DFT-PBE predicts that Pt2Pd2Al3Zn (Fmm2) (remark: doubtful: it includes the strain energy of another functional's geometry) has an E_form of -0.79 eV atom⁻¹.